Calculated properties

Ni2AuCd (P4/mmm), +0.5% uniaxial strain along [100]; DFT (r2SCAN); volume: 14.2 Å³/atom
AgHBrI (Pm, No. 6); DFT (r2SCAN); volume: 29.3 Å³/atom